DFT results

Calculations on non-polar orthorhombic (Pbcn) HfO2 with Sr on 6.25% of the cation sites and Nb on 12.5% of the cation sites (stress-free, one quasi-random Hf26Nb4Sr2O64 cell) with r2SCAN+rVV10 yield a mean atomic charge of Nb from Bader analysis of 2.89 e, a mean atomic charge of Hf from Bader analysis of 2.73 e, a mean atomic charge of Sr from Bader analysis of 1.61 e and a mean atomic charge of O from Bader analysis of -1.34 e.